Compound; Space group; Functional; Remark; Barrier height for electron injection from GaN (HSE06) [eV]; HSE06 valence band offset (hole barrier) from GaN [eV]; Limiting energy barrier from GaN at the lowest-energy facet with the HSE06 hybrid functional [eV]
Ba2LaTaO6(11-1) surface; C2/m, #12; band alignment (HSE06, as a correction to r2SCAN); edges about 1.0 eV deeper on a face of like energy; 3.01; -1.09; -1.09
inverse spinel magnesium indate(110) surface; Imma, #74; band alignment (HSE06, as a correction to r2SCAN); -; -0.71; 0.48; -0.71